CaCd5 in P6/mmm, on the lattice of CaAu5 | r2SCAN+SOC | D(E) averaged from about 0.2 eV below to about 0.2 eV above E_F 0.319 states/eV per atom
CoCuGa2 in I-4m2 | SCAN+rVV10 | D(E) averaged from about 0.2 eV below to about 0.2 eV above E_F 0.334 states/eV per atom | Fermi-surface average of v_F 5.234 10⁵ m/s